DFT results

Task: estimate the LAK on r²SCAN geometries result for an O atom (bonded to 3 In; 2.77 Å from the defect) at an O vacancy holding two H (charge +2; as one H on metal and a hydroxyl; the missing O was bonded to 1 In, 1 Ga and 1 Zn; nearest metals Zn at 1.9 Å, In at 2.1 Å, Ga at 2.7 Å, Zn at 3.4 Å and Zn at 3.4 Å) in InGaZnO4 in a low-density amorphous state at 5.53 g/cm³ (remark: such values missed their lab check; a learned potential made the glass).
Answer: ¹⁷O quadrupole coupling C_Q (eQV_zz/h) 4.04 MHz